DFT results

Compound & Space group & Method & Result \\
\hline
InSiS & R$\bar{3}$m, No. 166 & HSE & calculated smallest valence-to-conduction band separation at the same k-point 1.61 eV \\
CdBeTe$_2$ & I$\bar{4}$2d, No. 122 & HSE & calculated smallest valence-to-conduction band separation at the same k-point 2.66 eV; calculated band gap with SOC 2.37 eV \\
SrCaGaTaO6 & Pc & HSE & calculated smallest valence-to-conduction band separation at the same k-point 6.04 eV; calculated band gap with SOC 5.90 eV \\
VPO$_2$F$_6$ & P1, No. 1 & HSE & calculated smallest valence-to-conduction band separation at the same k-point 5.15 eV \\
LiAs$_4$S$_6$I & P$\bar{3}$1m, No. 162 & HSE06+D3 & calculated smallest valence-to-conduction band separation at the same k-point 2.64 eV; calculated band gap with SOC 2.26 eV; ρ 3.61 g/cm³; energy relative to competing phases 78 meV atom⁻¹ \\
LaHfTaW$_2$MoS$_{10}$ & P2$_1$/m, No. 11 & HSE & calculated smallest valence-to-conduction band separation at the same k-point 1.38 eV; calculated band gap with SOC 1.09 eV \\
NaAlZr$_2$N$_4$ & Cmcm, No. 63 & HSE & calculated smallest valence-to-conduction band separation at the same k-point 2.24 eV; calculated band gap with SOC 2.01 eV \\
Na$_2$AgSbO$_4$ & P2/c, No. 13 & GGA-PBEsol & calculated smallest valence-to-conduction band separation at the same k-point 1.51 eV \\
LaTa$_2$O$_5$N & Pnma, No. 62 & HSE & calculated smallest valence-to-conduction band separation at the same k-point 3.37 eV; ρ 8.42 g/cm³; energy relative to competing phases 46 meV atom⁻¹ \\
ordered Mg$_{0.8}$Cd$_{0.2}$O & C2/m, No. 12 & HSE & calculated smallest valence-to-conduction band separation at the same k-point 4.88 eV; calculated band gap with SOC 4.43 eV \\
ordered MoTe$_{1.5}$Se$_{0.5}$ & Cmce, No. 64 & HSE & calculated smallest valence-to-conduction band separation at the same k-point 1.31 eV; calculated band gap with SOC 1.18 eV \\
ordered Cs$_{0.5}$Rb$_{0.5}$ScO$_2$ & P4/nmm, No. 129 & HSE & calculated smallest valence-to-conduction band separation at the same k-point 5.30 eV \\
RaSnO3 & P63/mmc & HSE & calculated smallest valence-to-conduction band separation at the same k-point 3.22 eV \\
YAl3S6 & P-31c & HSE & calculated smallest valence-to-conduction band separation at the same k-point 4.27 eV \\
strontium uranate (SrUO$_4$) & Cmmm, No. 65 & HSE & calculated smallest valence-to-conduction band separation at the same k-point 3.92 eV \\
ordered SrTe$_{0.5}$Se$_{0.5}$ & R$\bar{3}$m, No. 166 & HSE & calculated smallest valence-to-conduction band separation at the same k-point 3.21 eV; calculated band gap with SOC 2.25 eV \\